DFT results

silver copper tin sulfide Ag₂CuSnS₄ (space group Fmm2, No. 42) by DFT-LDA -> density of states within about 0.4 eV of the Fermi level 0.472 states/eV per atom
titanium hafnium tantalum germanide TiHfTaGe₆ (space group P2, No. 3) by HSE06 hybrid DFT -> density of states within about 0.2 eV of the Fermi level 0.240 states/eV per atom
ScZn₂Al intermetallic (space group P4/mmm, No. 123) by DFT-LDA (remark: without LO-TO splitting) -> highest zone-center phonon frequency 330 cm⁻¹
ordered Cs₀.₅Rb₀.₅Br (space group R3̄m, No. 166) by r2SCAN meta-GGA (remark: without LO-TO splitting) -> highest zone-center phonon frequency 85 cm⁻¹
V2WMo (space group Fm-3m), at 3 GPa by r2SCAN meta-GGA -> density of states within about 0.2 eV of the Fermi level 0.748 states/eV per atom, mean Fermi velocity 6.058 10⁵ m/s
AsN₂F₅ (space group Immm, No. 71) by rVV10 -> bulk modulus 14 GPa
Ni3Ag3Sn2 (space group P-6m2) by SevenNet-l3i5 (machine-learned potential) -> bulk modulus 110 GPa
silver lithium indium selenide AgLiIn₂Se₄ (space group I4̄, No. 82), on the lattice of NaLiIn2Se4 by HSE06 hybrid DFT -> calculated band gap 1.65 eV